Calculated properties

BaPbF$_{6}$ (R-3, no. 148)
functional: r2SCAN with HSE06 band edges
remark: only lower bounds
n type limit below conduction band: 0.96 eV

K$_{2}$SeBr$_{6}$ (P4/mnc, no. 128), substitutional S on the Br site, 4e site (0, 0, 0.24), in equilibrium with the decomposition products of the host
functional: r2SCAN+rVV10 with HSE06 band edges
formation energy with Fermi level in mid gap: 1.03 eV